According to HSEsol, the (110) surface plane of Ta₄NbMo₅ [No. 123] (film thickness 4.5 Å) has a work function φ of 4.68 eV.
According to r²SCAN, the (100) surface plane of LaIrAl₃ [No. 107] (film thickness 10.7 Å) has a work function φ of 3.86 eV.
At the HSE level, the (101̄0) surface plane of Ca₃RhIn₃Ge₂ [No. 189] (film thickness 12.7 Å) shows a work function φ of 3.14 eV.
According to BEEF-vdW, the (11-20) surface of ThCd2 [P6/mmm] (12.5 Å film) has a work function φ of 4.07 eV.
At the HSE level, the (010) surface of RuB [Immm] (12.3 Å film) shows a work function φ of 5.50 eV.
At the r²SCAN level, the (001) surface plane of Ti₃Ga₂N [No. 213] (film thickness 5.1 Å) shows a work function φ of 3.68 eV.
According to r²SCAN+D3(BJ)-ATM, the (110) surface of MgSc5Zn4 [P4/mmm] (9.3 Å film) has a work function φ of 3.74 eV.
According to GGA-PBEsol, the (10-10) surface of TiPo [P63/mmc] (9.7 Å film) has a work function φ of 3.82 eV.
According to GGA-PBEsol, the (110) surface plane of ZrMoO₄ [No. 141] (film thickness 7.0 Å) (remark: doubtful) has a work function φ of 3.53 eV.
According to r²SCAN, the (100) surface plane of orthorhombic ruthenium diboride (film thickness 8.6 Å) has a work function φ of 5.05 eV.
At the rev-vdW-DF2 level, a sheet of CdI2-type hafnium(IV) telluride (2 ML) shows a work function φ of 4.92 eV.
At the HSEsol level, the (100) surface of SrFeB [P4/nmm] (5.5 Å film) (remark: doubtful) shows a work function φ of 3.03 eV.
According to HSE, the (100) surface plane of Gd₂B₃C₂ [No. 65] (film thickness 8.5 Å) has a work function φ of 3.59 eV.
According to HSE, the (110) surface of MoPt2Ag [P4/mmm] (5.9 Å film) has a work function φ of 4.76 eV.
At the r²SCAN+D3(BJ) level, a sheet of PtPd₂Te₃Se₃ [No. 146] (4 ML) (remark: doubtful) shows a work function φ of 4.57 eV.
According to r²SCAN, the (101̄0) surface plane of TaMo₅ [No. 164] (film thickness 3.9 Å) has a work function φ of 4.13 eV.
At the MS-B86bl level, a (111) film of VRu₃ (~9 Å thick, outermost Ru replaced by Zn) shows a work function φ of 4.68 eV.
At the r²SCAN level, the (112̄0) surface plane of CaAuAs [No. 187] (film thickness 6.5 Å) (remark: doubtful) shows a work function φ of 3.81 eV.
According to rVV10, a sheet of zirconium tritelluride (ZrTe₃) [No. 11] (1-layer-thick film) (remark: doubtful) has a work function φ of 5.09 eV.
At the GGA-PBEsol level, the (110) surface plane of Ir₅Rh [No. 38] (film thickness 6.9 Å) shows a work function φ of 5.27 eV.
According to SOGGA, the (110) surface of Ti3Nb2Ru5 [P4/mmm] (8.7 Å film) has a work function φ of 4.46 eV.
At the LDA level, the (010) surface of TiSi [Cmmm] (12.4 Å film) shows a work function φ of 3.82 eV.
At the GGA-PBEsol level, the (100) surface of Ti2Mo2N3 [I4/mmm] (4.2 Å film) shows a work function φ of 3.23 eV.
According to HISS, the (112̄0) surface plane of PtAg₂Cu₃ [No. 160] (film thickness 8.1 Å) has a work function φ of 4.29 eV.
At the GGA-PBEsol level, a (110) film of LaYAgCu (~8 Å thick, outermost Ag replaced by Cd) shows a work function φ of 3.35 eV.
At the rev-vdW-DF2 level, the (110) surface of MgW4Ir5 [P4/mmm] (5.9 Å film) shows a work function φ of 4.95 eV.
According to GGA-PBEsol, the (010) surface plane of M'-dysprosium orthotantalate (film thickness 5.4 Å) (remark: not the ground state) has a work function φ of 5.72 eV.
At the SG4 level, the (010) surface plane of MoRhP [No. 62] (film thickness 7.8 Å) shows a work function φ of 4.64 eV.
According to vdW-DF2, a sheet of TiNiSnS₃ [No. 11] (2 ML) has a work function φ of 4.21 eV.
According to r²SCAN+SOC, the (100) surface plane of Pt₂CuIn [No. 139] (film thickness 8.1 Å) has a work function φ of 4.74 eV.
According to GGA-PBEsol, the (110) surface plane of Ta₃Ag₂ [No. 139] (film thickness 7.1 Å) has a work function φ of 4.64 eV.
At the r²SCAN level, a (110) film of ScPd (~9 Å thick, outermost Sc replaced by Y) shows a work function φ of 2.34 eV.